With DFT-r2SCAN, we obtain for an In atom (bonded to 5 O; to 4 O without the defect; 3.13 Å from the defect) at an O vacancy with one H 2.8 Å away (charge -1; as H on metal; the missing O was bonded to 4 In; the metals nearest to the vacant site are In at 1.7 Å, In at 2.0 Å, In at 2.2 Å, In at 2.4 Å and Ga at 3.4 Å) in amorphous In-Ga-Zn oxide (In:Ga:Zn = 3:2:1) (remark: not checked against measurements; a learned potential made the glass; it may ionize in a larger cell; metals trap two of the electrons, and in HSE06 such forms are almost never as stable as charge +1; without the cell's charged background, about 0.2 eV higher per unit of positive charge; with the core hole its sign may differ) an In 1s BE shift (initial state only) vs. mean In BE of the defect-free film of -0.34 eV and a ΔEB(In 1s, initial state) with respect to the same site in the defect-free cell of -0.26 eV.
Calculations on an In atom (bonded to 6 O; 3.96 Å from the defect) at interstitial H (charge +1; as a hydroxyl; nearest metals In at 2.6 Å, In at 2.7 Å, In at 3.1 Å, In at 3.3 Å and In at 3.4 Å) in amorphous In2O3 with DFT-r2SCAN (remark: not checked against measurements; a learned potential made the glass; includes a lasting rearrangement of the glass; without the cell's charged background, about 0.2 eV higher per unit of positive charge; with the core hole its sign may differ) yield an In 1s BE shift (initial state only) vs. mean In BE of the defect-free film of -0.08 eV and a ΔEB(In 1s, initial state) with respect to the same site in the defect-free cell of -0.10 eV.